{"formula": "Cs3Rb2I5", "case": "(100) film, about 8 Å thick ({211} on the underlying cubic axes), with Na for the outermost Cs", "xc": "sX-LDA", "IP [eV]": 6.43}
{"formula": "HgZn4Se2Te3", "sg": "R3m", "case": "(11-20) slab, 4.2 Å film", "xc": "EV93", "IP [eV]": 5.14}